- C2 O6 Rb2 Sr1 (R-3m, no. 166): r²SCAN + spin-orbit coupling r2SCAN gap with the coupling 4.77 eV
- InAt (Cmcm): r²SCAN + spin-orbit coupling r2SCAN gap with the coupling 0.61 eV
- Bi2 Pd1 Ru1 Zr2 (I-42d, no. 122): r²SCAN + spin-orbit coupling r2SCAN gap with the coupling 0.76 eV
- LiTl2Np3O12 (R-3m): r²SCAN + spin-orbit coupling r2SCAN gap with the coupling 0.69 eV
- Sc6PoO12 (R-3): r²SCAN + spin-orbit coupling r2SCAN gap with the coupling 2.41 eV
- C14H13AgClN5O4 (P21/m, no. 11): r²SCAN + spin-orbit coupling r2SCAN gap with the coupling 1.71 eV
- KNaI2 (R-3m): r²SCAN + spin-orbit coupling r2SCAN gap with the coupling 4.22 eV
- Ag2 S2 Se2 Sn1 Sr1 (C2, no. 5): r²SCAN + spin-orbit coupling r2SCAN gap with the coupling 0.37 eV
- Rb3AlS3 (C2/m): r²SCAN + spin-orbit coupling r2SCAN gap with the coupling 3.33 eV
- chalcopyrite AgInS2 (I-42d): r²SCAN + spin-orbit coupling r2SCAN gap with the coupling 0.81 eV [experiment: band gap = 1.9 eV (chalcopyrite)]
- Bi3SCl7 (P3m1): r²SCAN + spin-orbit coupling r2SCAN gap with the coupling 2.14 eV
- Ba1 K2 Se4 Zn2 (C2/m, no. 12): r²SCAN + spin-orbit coupling r2SCAN gap with the coupling 2.05 eV
- Cd1 La1 O3 Rb1 (P21/m, no. 11): r²SCAN + spin-orbit coupling r2SCAN gap with the coupling 2.66 eV
- Ba1 H2 S2 (Pnma, no. 62): r²SCAN + spin-orbit coupling r2SCAN gap with the coupling 3.72 eV
- Ge1 O6 Sc1 Ta1 (P42nm, no. 102): r²SCAN + spin-orbit coupling r2SCAN gap with the coupling 2.91 eV
- F5 K3 Zn1 (I4/mcm, no. 140): r²SCAN + spin-orbit coupling r2SCAN gap with the coupling 5.08 eV
- Ca1 O3 Te1 (Pnma, no. 62): r²SCAN + spin-orbit coupling r2SCAN gap with the coupling 3.87 eV
- ordered Cs0.2K0.8Br (Immm, no. 71): r²SCAN + spin-orbit coupling r2SCAN gap with the coupling 4.87 eV
- RbAg5S3 (P-62c): r²SCAN + spin-orbit coupling r2SCAN gap with the coupling 0.83 eV
- C10H12N2O5 (P21, no. 4): r²SCAN + spin-orbit coupling r2SCAN gap with the coupling 4.13 eV
- InSnS2 (P-1): r²SCAN + spin-orbit coupling r2SCAN gap with the coupling 0.61 eV
- Ga(NO2)(NO3)4 (I-4): r²SCAN + spin-orbit coupling r2SCAN gap with the coupling 2.24 eV
- O13 Sb6 (Imm2, no. 44): r²SCAN + spin-orbit coupling r2SCAN gap with the coupling 2.52 eV
- Al3 Na7 O8 (P-1, no. 2): r²SCAN + spin-orbit coupling r2SCAN gap with the coupling 3.54 eV
- BaU2O7 (I41/amd): r²SCAN + spin-orbit coupling r2SCAN gap with the coupling 1.97 eV
- AgPtAsS2 (Cmc21): r²SCAN + spin-orbit coupling r2SCAN gap with the coupling 0.21 eV
- NaTl2AgF6 (R3): r²SCAN + spin-orbit coupling r2SCAN gap with the coupling 2.16 eV
- C13H13N (P21): r²SCAN + spin-orbit coupling r2SCAN gap with the coupling 3.35 eV
- Ag1 Cs5 O2 Po1 (P4/mmm, no. 123): r²SCAN + spin-orbit coupling r2SCAN gap with the coupling 1.30 eV
- Cs1 Ge1 O4 Tl1 (P21/m, no. 11): r²SCAN + spin-orbit coupling r2SCAN gap with the coupling 1.80 eV
- Ba1 I4 Sn1 (C2/m, no. 12): r²SCAN + spin-orbit coupling r2SCAN gap with the coupling 2.25 eV
- Ba2HI2Cl (P-4m2): r²SCAN + spin-orbit coupling r2SCAN gap with the coupling 3.38 eV